Calculated properties

According to HSE06, Nb on Sc's site in cubic Sc2O3 (Ia-3) (on the 8a site with 6 O neighbours at a mean 2.12 Å) has a full width at half maximum of the emission band at 300 K for hole capture at charge +1 of 0.72 eV.
According to r2SCAN, B on Si's site next to interstitial Cu in alpha-quartz SiO2 (P3221) (net spin 1 μB at charge -1 and 0 μB at charge -2, in a metastable form at charge -1) (remark: it has rearranged away from the named sites; one charge is never the lowest (negative U); such energies were too low in their lab check) has a vertical emission energy for radiative capture of an electron by the defect in charge state -1 of 1.56 eV, a vertical photoionization energy for electron emission from charge state -2 of 3.72 eV, a vertical transition energy for radiative hole capture, initial charge state -2 of 2.89 eV and a vertical optical ionization energy, hole to the valence band, initial charge state -1 of 5.05 eV.
According to optB88-vdW//rev-vdW-DF2, the reaction cyclo[C(CH3)(NCH3)N(CH3)SiH2]* → SiH2N(C(CH3)(NCH3))(CH3)* on Ni/Si-terminated NiSi(010) (axes b < a < c) (remark: not checked against measurements; a bond is so stretched that an adsorbate may be little more than its pieces) has a ΔE of reaction with adsorbates at infinite separation of -0.96 eV.
According to rev-vdW-DF2 on r2SCAN+rVV10 geometries, the reaction Zn-O + H2O → Zn-OH + H-O of one molecule with one Zn-O bond in ZnSnO₃ glass (arithmetic mean across 3 typical bonds) (remark: the same calculation in r2SCAN+rVV10 missed its lab check on reaction energies; a learned potential made the glass; the search is unsure in glasses with a metal; the search may have missed a lower form; at some sites the energy may include a settling of the glass) has a reaction energy relative to the gas-phase molecule and the pristine glass (negative = exothermic) of 1.21 eV.